formula & symmetry & system & theory & remark & result \\
\hline
the product complex of the gas-phase ligand exchange WCl6 + Al(C2H5)3 → W(C2H5)Cl5 + Al(C2H5)2Cl & - & singlet & PBE0-D3(BJ)//ωB97X-D3(BJ) & not checked against measurements & 298 K enthalpy referenced to the isolated reactants -133.8 kJ/mol \\
4H-silicon carbide & P6$_3$mc & Si-site Cu, 4H polytype, charge -1, spin 1, on the hexagonal site of Si, about C3v symmetry, nucleus: C with 4 Si at 1.88 to 1.90 Å, 4.76 Å from the atom with the most spin, mean of 6 alike & DD-PBE0 on HSE06 geometries & not fully relaxed & ¹³C isotropic hyperfine parameter a$_{iso}$ 5.56 MHz; ¹³C anisotropic hyperfine parameter b (A∥ = a + 2b) 1.99 MHz; spin density integrated over the atom's Voronoi cell 0.035 electrons \\
gas-phase dissociative ionization e⁻ + SiMe2(OEt)2 → SiMe2(OEt)⁺ + OEt + 2 e⁻ & - & - & PBE0-D3(BJ)//ωB97X-D3(BJ) & not checked against measurements; a structure keeps a stray imaginary mode & thermochemical threshold at 0 K 10.79 eV \\
adsorbed Rh 2-mer on O-modified Ru(0001) (2×2 adlayer, θ = 1/4, hcp threefold sites) & - & lowest-energy isomer identified, without surface reaction & RPBE & the same calculation in r2SCAN+rVV10 missed its lab check & E$_b$ = [n E$_{adatom}$/slab − E$_{cluster}$/slab − (n − 1) E$_{slab}$]/n 0.28 eV; single-atom removal energy, referenced to an isolated adatom on the surface 0.55 eV; energy per atom relative to the bulk metal 1.23 eV; E$_b$ = (E$_{slab}$ + n E$_{atom}$ − E$_{cluster}$/slab)/n 3.76 eV \\
the reaction MoO2Cl2* → MoO2Cl* + Cl* on Mo(110) precovered with 5.3 H per nm² & - & 1.12 nm² cell & harmonic transition-state theory on r²SCAN+rVV10//rev-vdW-DF2 & the same calculation in rev-vdW-DF2 missed its lab check on clean surfaces' barriers; may be too fast, as any rise to the separated fragments isn't counted & base-10 logarithm of the reaction probability per incident gas molecule at 300 °C, if not blocked by the layer 0.0 \\
non-crystalline Ga-Zn oxide of metal composition Ga:Zn = 2:1 & - & O atom (bonded to 2 Ga and 1 Zn; 2.33 Å from the defect) at an O vacancy (charge 0; the missing O was bonded to 3 Ga; nearest metals Ga at 1.4 Å, Ga at 1.6 Å, Ga at 2.3 Å, Zn at 3.2 Å and Ga at 3.3 Å) & LAK on r²SCAN geometries & such values missed their lab check; a learned potential made the glass & C_Q (e²qQ/h) of ¹⁷O -4.00 MHz \\
C2(ads) → 2 C(ads) on Ir(211) & - & - & rev-vdW-DF2 & this method missed its lab check & transition-state energy relative to the adsorbed reactant 1.48 eV \\
hydrolysis of the Ge–Si bond in the SiGe cluster model GeH$_2$(OH)-SiH$_3$ by H2O in aqueous solution & - & microsolvated by 3 additional waters, in pure water, direct adduct-free channel & DLPNO-CCSD(T)/CBS//B3LYP-D4 plus ωB97M-V/SMD solvation & this method missed its lab check & G(reactant complex) − G(separated reactants) at 25 °C 15.5 kJ/mol; free energy of activation for the first step (Ge–O bond formation with Ge–Si bond scission and H transfer) measured from the separated reactants at 25 °C 182.3 kJ/mol; Gibbs free energy change from the separated reactants to the bond-cleaved intermediate bearing a new group on the central atom at 25 °C 164.0 kJ/mol; free energy of the product complex with respect to the isolated reactants at 25 °C -1.5 kJ/mol \\
non-crystalline In-Ga oxide of metal composition In:Ga = 1:2 & - & O atom (bonded to 2 In and 1 Ga at 1.81 to 2.06 Å), sample 2, generated by quenching, no defect introduced & LAK on r²SCAN geometries & such values missed their lab check; a learned potential made the glass & C_Q (e²qQ/h) of ¹⁷O 4.71 MHz \\
bare tungsten(110) & - & reaction HfCp(OMe)3 → Hf(C5H5)(OMe)2* + OMe* (HfCp(OMe)3 = (cyclopentadienyl)trimethoxohafnium), simulation cell cross-section 1.13 nm² & r²SCAN+rVV10 & - & d$_{TS}$(Hf–O) of the bond cleaved in the reaction 3.33 Å; lower bound on ν$_{imag}$ of the transition state 125 cm⁻¹ \\
O-terminated TiN(111) with 1 ML O on the sites of the next N layer and H on 1/3 of the O atoms & - & reaction O-H* + Ta(NMe2)5 → O-Ta(NMe2)4* + HNMe2 (Ta(NMe2)5 = pentakis(dimethylamido)tantalum), A = 0.93 nm², P = 10 Pa & transition-state theory on r²SCAN+rVV10 & this method missed its lab check on sticking probabilities; from a constrained structure, not a true saddle; with estimated vibrations & Arrhenius activation energy at 250 °C, relative to the adsorbed state 1.45 eV; log10 of the prefactor of the reaction from the adsorbed state in s⁻¹ at 250 °C 9.3; log10 of the first-order rate constant for reaction of the adsorbed species, in s⁻¹, at 250 °C -4.7; log10 of the reactive sticking coefficient at 250 °C -14.1 \\
initially bare Si0.5Ge0.5(100), with buckled dimers (p(2×2)), after adsorbing 6.5 HCl per nm² & - & removal of one surface atom as GeCl4(g), 1.23 nm² cell & r²SCAN+rVV10 & not checked against measurements; a rebuilt layer, which a real surface needn't reach; an upper bound; one random arrangement of the alloy & energy cost of removal at the easiest site found, with any ligands abstracted from the surface 4.58 eV \\
solution-phase equilibrium H$_2$NSO$_3$⁻ + [Cu(H$_2$O)$_6$]²⁺ ⇌ [Cu(H$_2$NSO$_3$)(H$_2$O)$_5$]⁺ + H$_2$O (solvent: water) & - & ligand, in any protonation state: sulfamate & PBE0-D3(BJ)/SMD//B3LYP-D4 with no outer waters & the same calculation in ωB97M-V/SMD missed its lab check; the method's mean absolute error on like measurements is 8.8 log units & log K for binding at 25 °C 5.1 \\
TaSi$_2$ (tantalum disilicide) & P6$_2$22 & vacancy-mediated Co diffusion, substitutional on the Si site, paired with V_Si & optB86b-vdW on r²SCAN geometries & the same calculation in r2SCAN missed its lab check & activation energy of diffusion at a fixed vacancy concentration 0.95 eV \\
unsupported (010) nanosheet comprising 6 cationic layers of orthorhombic Pca21-Hf$_{0.5}$Zr$_{0.5}$O$_2$ & - & pristine surfaces, applied biaxial strain -1.5%, c-axis polarization, Hf and Zr occupying alternate cation planes & one-shot HSE06 on r²SCAN+rVV10 orbitals and geometries & this method missed its lab check; the k-mesh can miss a band edge & bulk-referenced ionization potential (average of the two surfaces) 8.35 eV \\
L12 InMg$_3$ & - & - & DFT (r2SCAN) & not checked against measurements & ρ₀λ figure of merit in the constant-mean-free-path approximation 9.65 ×10⁻¹⁶ Ω m² \\
wurtzite-type Al$_{0.67}$Sc$_{0.33}$N(0001) capacitor with Ti-terminated TiN(111) electrodes at zero bias & - & film thickness 10 cation planes, less abundant cation ordered in zigzag chains, rock-salt-structured TiN strained in-plane to match the film, atomically sharp interfaces, single-domain state & RPBE on r²SCAN+rVV10 geometries & not checked against measurements; the electrode is strained by up to 5.6% & out-of-plane electric field E$_{film}$ (negative if opposed to the polarization P) 4.5 MV/cm \\
otherwise hydrogen-terminated Si(001) 2x1 surface & - & reaction SiH2(g) → SiH2* (addition to dangling bonds; the Si atom bridges the two sites) at the two atoms of one dimer (bare Si and bare Si), periodic surface cell, 2.36 nm² & r²SCAN+rVV10 & this method missed its lab check on barriers; no saddle was found & E$_a$ from the start of the path 0.00 eV \\
($\bar{1}$11) face of β-ZrF$_4$ & - & ligand transfer F* + HCl → Cl* + HF, which hands Cl to a top Zr atom (originally bonded to 6 F), 1.80 nm^2 surface supercell & r²SCAN+rVV10 & - & difference in zero-point energy between the transition state and the adsorbed state (TS minus adsorbed) -0.03 eV; ZPE(TS) − ZPE(separated reactants) 0.02 eV; ΔZPE_ads (before reaction) 0.05 eV; ΔZPE of reaction (separated reactants → separated products) 0.05 eV \\
Ir(Me-amd)(CO)2 adsorbed on Si-terminated IrSi(011) (axes b < a < c) & - & Me-amd: N,N'-dimethylacetamidinate & detailed balance with unit sticking on r²SCAN+rVV10//rev-vdW-DF2 & the same calculation in rev-vdW-DF2 missed its lab check on binding energies & log10 of the desorption rate constant in s⁻¹ at 200 °C -22.3; log10 of the desorption rate constant in s⁻¹ at 300 °C -14.7; log10 of the desorption rate constant in s⁻¹ at 400 °C -9.5 \\
Rh (rhodium) & Fm$\bar{3}$m & Ge_Rh at the unstable stacking fault along the 1/6[11$\bar{2}$] slip path on (111) & DFT (r2SCAN) & - & germanium Bader net charge at the nearest site to the fault plane 0.45 e; distance between germanium and its closest atom, for Ge on the site nearest the fault plane 2.609 Å; Bader charge of Ge far from the fault 0.46 e; nearest-neighbor distance of Ge far from the fault 2.679 Å; V$_{rel}$ (far from the fault) 0.3 Å3 \\
tetragonal (P42/nmc) HfO2 with Sc on 3.12% of the cation sites and Ta on 3.12% of the cation sites & - & stress-free, one quasi-random Hf30ScTaO64 cell & HSE06 on r²SCAN+rVV10 geometries & the same calculation in r2SCAN+rVV10 missed its lab check & total energy difference with respect to the polar Pca2_1 polymorph 73.8 meV per formula unit \\
an isolated pair of neutral Co and Xe atoms & - & lowest electronic state found, relative to the separate atoms & scalar-relativistic PBE0 & not checked against measurements & two-body interaction energy at 2.2 Å separation 1.236 eV; two-body interaction energy at 2.4 Å separation 0.608 eV; two-body interaction energy at 2.6 Å separation 0.349 eV; two-body interaction energy at 2.8 Å separation 0.252 eV \\
Nb/1H-MoS$_2$ monolayer with one upper-face S monovacancy (one Nb atom, no substrate) & - & - & r²SCAN+rVV10 & not checked against measurements; from below, a trap on the path costs more to leave & top-to-bottom penetration barrier (E$_b$) from the as-landed adsorbed state 4.39 eV; through-sheet diffusion barrier from below, starting at the landing site 1.83 eV \\